Computed values

| Crystal | Symmetry | Case | Method | Result |
|---|---|---|---|---|
| ordered Mg0.5Zn0.5O | P-4m2 | +5.4% shear strain between [110] and [001] | PBEsol | lowest zone-center optical phonon frequency (negative if imaginary) 111.3 cm^-1 |
| SnSi5C6 | Pm | - | MACE-MPA-0 (machine-learned potential) | lowest zone-center optical phonon frequency (negative if imaginary) 131.2 cm^-1 |
| PbHfO2S | P4/mmm | at 9 GPa | PBE | lowest zone-center optical phonon frequency (negative if imaginary) -171.8 cm^-1 |
| In2AlSb3 | I-4m2 | - | PBE | lowest zone-center optical phonon frequency (negative if imaginary) 38.30 cm^-1 |
| TaWCo6 | P-6m2 | - | EAM (force field) | lowest zone-center optical phonon frequency (negative if imaginary) 41.40 cm^-1 |
| tetragonal SiS2 | I-42d | -0.8% biaxial strain in the (001) plane | PBE | lowest zone-center optical phonon frequency (negative if imaginary) 112.9 cm^-1; average high-frequency dielectric constant 5.108; directionally averaged long-wavelength refractive index 2.260; n_e − n_o 0.044 |
| MoCuCo2 | P4/mmm | - | PBEsol | lowest zone-center optical phonon frequency (negative if imaginary) 152.9 cm^-1 |
| PdAuSn8 | C222 | - | PET-OMat-S (machine-learned potential) | lowest zone-center optical phonon frequency (negative if imaginary) 34.50 cm^-1 |
| ordered Hf0.5Zr0.5N | C2/m | - | PET-OMAD-S (machine-learned potential) | lowest zone-center optical phonon frequency (negative if imaginary) 90.55 cm^-1 |
| Mg3Zn4O7 | R3m | - | rigid-ion Morse (force field) | lowest zone-center optical phonon frequency (negative if imaginary) 43.64 cm^-1 |
| YSc2Ga3N6 | Cm | - | PET-OMat-S+D3(BJ) (machine-learned potential) | lowest zone-center optical phonon frequency (negative if imaginary) -149.8 cm^-1 |
| cinnabar-type HgTe | - | - | PET-OMAD-S (machine-learned potential) | lowest zone-center optical phonon frequency (negative if imaginary) 17.48 cm^-1 |
| SnO2 | P42/nmc | - | PBEsol | lowest zone-center optical phonon frequency (negative if imaginary) -29.97 cm^-1 |
| Mg5HgS6 | P3m1 | - | PET-OMat-S (machine-learned potential) | lowest zone-center optical phonon frequency (negative if imaginary) 28.92 cm^-1 |
| ordered InAs0.5Sb0.5 | P-4m2 | - | PBE | lowest zone-center optical phonon frequency (negative if imaginary) 45.06 cm^-1 |
| cubic AlAs | - | -0.5% biaxial strain in the (001) plane | GFN1-xTB (tight binding) | lowest zone-center optical phonon frequency (negative if imaginary) 339.7 cm^-1 |
| In2TeSe | R3m | - | LDA | lowest zone-center optical phonon frequency (negative if imaginary) 36.24 cm^-1 |
| sulvanite-type Cu3VSe4 | - | - | PBEsol+U | lowest zone-center optical phonon frequency (negative if imaginary) 64.01 cm^-1 |
| CoCu | P63/mmc | - | PET-OMat-S (machine-learned potential) | lowest zone-center optical phonon frequency (negative if imaginary) 82.35 cm^-1 |
| InGaAlSb3 | P3m1 | - | PBE | lowest zone-center optical phonon frequency (negative if imaginary) 33.06 cm^-1 |
| scotlandite (PbSO3) | - | - | SevenNet-0 (machine-learned potential) | lowest zone-center optical phonon frequency (negative if imaginary) 11.29 cm^-1 |
| Nb2W3C2N3 | P-6m2 | - | MACE-MPA-0 (machine-learned potential) | lowest zone-center optical phonon frequency (negative if imaginary) 53.51 cm^-1 |
| Li6SbBi | R-3m | +1% biaxial strain in the (0001) plane, other dimensions held | PBEsol | lowest zone-center optical phonon frequency (negative if imaginary) 55.36 cm^-1 |
| ordered Hf0.5Zr0.5Se2 | P-3m1 | -1% biaxial strain in the (0001) plane | PBE+D3(BJ) | lowest zone-center optical phonon frequency (negative if imaginary) 27.06 cm^-1 |